1. WRh7 (space group Fm-3m): PET-OMat-S (machine-learned potential) energy of formation -0.1 eV per atom
2. Hf2Rh2Zn (space group Immm, No. 71): vdW-DF-cx energy of formation -0.7 eV per atom
3. ZnWO4 (space group I4_1/a, No. 88): WC (remark: doubtful: it includes the strain energy of another functional's geometry) energy of formation -1.9 eV per atom [measured: ZnWO4 (sanmartinite, P2/c): formation enthalpy = -294.6 kcal/mol (298 K)]
4. CoCu2Al4 (space group R-3m, No. 166): PBEsol energy of formation -0.1 eV per atom
5. Ta8N (space group P42/mnm): PBEsol energy of formation -0.3 eV per atom
6. C8H4Cl2O2 (space group C2/c, No. 15): LDA energy of formation -0.2 eV per atom
7. ZnMoO4 (space group I41/a): WC (remark: doubtful: it includes the strain energy of another functional's geometry) energy of formation -1.8 eV per atom [measured: ZnMoO4 (P-1): formation enthalpy = -1139.7 kJ/mol]
8. CdPb4S3Se2 (space group I4/mmm, No. 139): r2SCAN energy of formation -0.7 eV per atom
9. BaCd2 (space group Imma): HSE06 energy of formation -0.3 eV per atom
10. Pb4MgSeTe4 (space group I4/mmm, No. 139): SevenNet-l3i5 (machine-learned potential) energy of formation -0.5 eV per atom
11. Cu2Ga2STe3 (space group Pc, No. 7), P1 ordering, 42% unlike pairs: MACE-MPA-0 (machine-learned potential) energy of formation -0.3 eV per atom
12. Ag2GaAsSe4 (space group I-4, No. 82): SCAN+rVV10 energy of formation -0.2 eV per atom
13. chalcopyrite ZnSnSb2: PET-OMat-S (machine-learned potential) energy of formation -0.1 eV per atom
14. FeCo7 (space group Fmmm, No. 69): r2SCAN energy of formation 0.0 eV per atom
15. BaAg2SiSe4 (space group I-42m, No. 121): mBEEF energy of formation -0.9 eV per atom
16. CaAg2C2O6 (space group P-3, No. 147): r2SCAN+rVV10 energy of formation -1.6 eV per atom
17. Nb4W2Si3Ge (space group Imma): PET-MAD-S 1.6 (machine-learned potential) energy of formation -0.5 eV per atom
18. Al5BNP3As2 (space group Pm, No. 6): LDA (remark: doubtful: it includes the strain energy of another functional's geometry) energy of formation -0.4 eV per atom
19. Hf2ZrGeO8 (space group I-42m, No. 121): r2SCAN energy of formation -3.4 eV per atom
20. Au8AgPb2 (space group C2/m, No. 12): PET-OMAD-S (machine-learned potential) energy of formation 0.0 eV per atom
21. BaSrCa2S8 (space group P422, No. 89): PBEsol energy of formation -1.4 eV per atom
22. Cs2SI2Br4 (space group I4/mmm, No. 139): r2SCAN energy of formation -1.0 eV per atom
23. Sr2TiNbO6 (space group C2/m, No. 12): LDA (remark: doubtful: it includes the strain energy of another functional's geometry) energy of formation -3.4 eV per atom
24. VTiTaC3 (space group Imm2, No. 44): PBEsol energy of formation -0.7 eV per atom